First-principles data

1. Cs$_3$(SeO$_4$)$_2$ (C2, no. 5): r2SCAN shifted to the HSE06 gap computed offset of the absorption onset above the band gap 0.00 eV, direct optical absorption onset E$_{onset}$ at 10 μm⁻¹ 2.17 eV, coefficient of direct absorption for 589 nm light 0.00 per μm, ideal solar cell efficiency for a 0.5 μm thick absorber with direct absorption only 14.9 %
2. Sr$_2$CuReN$_4$ (P2$_1$/m, no. 11): r2SCAN shifted to the HSE06 gap computed offset of the absorption onset above the band gap 0.24 eV, direct optical absorption onset E$_{onset}$ at 10 μm⁻¹ 2.95 eV, coefficient of direct absorption for 589 nm light 1.7 per μm, ideal solar cell efficiency for a 0.5 μm thick absorber with direct absorption only 17.9 %
3. Cd2PdCl8 (C2/m): r2SCAN+rVV10 shifted to the HSE06 gap computed offset of the absorption onset above the band gap 0.06 eV, direct optical absorption onset E$_{onset}$ at 10 μm⁻¹ 2.36 eV, coefficient of direct absorption for 589 nm light 0.00 per μm, ideal solar cell efficiency for a 0.5 μm thick absorber with direct absorption only 15.8 %
4. KNa$_2$At$_3$ (I4/mmm, no. 139): r2SCAN shifted to the HSE06 gap + spin-orbit coupling computed offset of the absorption onset above the band gap 0.04 eV, direct optical absorption onset E$_{onset}$ at 10 μm⁻¹ 3.99 eV, coefficient of direct absorption for 589 nm light 0.00 per μm, ideal solar cell efficiency for a 0.5 μm thick absorber with direct absorption only 9.9 %
5. Hg$_2$BeTe$_3$ (Cmc2$_1$, no. 36): r2SCAN+rVV10 shifted to the HSE06 gap computed offset of the absorption onset above the band gap 0.11 eV, direct optical absorption onset E$_{onset}$ at 10 μm⁻¹ 2.34 eV, coefficient of direct absorption for 589 nm light 5.6 per μm, ideal solar cell efficiency for a 0.5 μm thick absorber with direct absorption only 29.6 %
6. orthorhombic ScNbIr2Sb2 (Pmn21, No. 31): r2SCAN shifted to the HSE06 gap computed offset of the absorption onset above the band gap 1.01 eV, direct optical absorption onset E$_{onset}$ at 10 μm⁻¹ 2.36 eV, coefficient of direct absorption for 589 nm light 1.6 per μm, ideal solar cell efficiency for a 0.5 μm thick absorber with direct absorption only 10.2 %
7. Rb$_3$AgSi$_4$ (Pmmn, no. 59): r2SCAN shifted to the HSE06 gap computed offset of the absorption onset above the band gap 0.22 eV, direct optical absorption onset E$_{onset}$ at 10 μm⁻¹ 2.06 eV, ideal solar cell efficiency for a 0.5 μm thick absorber with direct absorption only 20.6 %
8. monoclinic CaAg2RuF8 (P2/m, No. 10): r2SCAN shifted to the HSE06 gap computed offset of the absorption onset above the band gap 0.02 eV, direct optical absorption onset E$_{onset}$ at 10 μm⁻¹ 2.20 eV, coefficient of direct absorption for 589 nm light 0.00 per μm, ideal solar cell efficiency for a 0.5 μm thick absorber with direct absorption only 19.3 %
9. TlCm$_3$O$_6$ (Cmc2$_1$, no. 36): r2SCAN shifted to the HSE06 gap computed offset of the absorption onset above the band gap 0.32 eV, direct optical absorption onset E$_{onset}$ at 10 μm⁻¹ 3.43 eV, coefficient of direct absorption for 589 nm light 0.49 per μm, ideal solar cell efficiency for a 0.5 μm thick absorber with direct absorption only 17.0 %
10. FeVF$_6$ (R-3, no. 148): r2SCAN+U shifted to the HSE06 gap computed offset of the absorption onset above the band gap 0.18 eV, direct optical absorption onset E$_{onset}$ at 10 μm⁻¹ 2.76 eV, coefficient of direct absorption for 589 nm light 0.00 per μm, ideal solar cell efficiency for a 0.5 μm thick absorber with direct absorption only 7.5 %
11. Ce$_2$OS$_2$ (Pnma, no. 62): r2SCAN shifted to the HSE06 gap computed offset of the absorption onset above the band gap 0.03 eV, direct optical absorption onset E$_{onset}$ at 10 μm⁻¹ 2.94 eV, coefficient of direct absorption for 589 nm light 0.00 per μm, ideal solar cell efficiency for a 0.5 μm thick absorber with direct absorption only 12.7 %
12. KInSe$_2$ (C2/c, no. 15): r2SCAN+rVV10 shifted to the HSE06 gap computed offset of the absorption onset above the band gap 0.05 eV, direct optical absorption onset E$_{onset}$ at 10 μm⁻¹ 3.39 eV, coefficient of direct absorption for 589 nm light 0.00 per μm, ideal solar cell efficiency for a 0.5 μm thick absorber with direct absorption only 10.5 %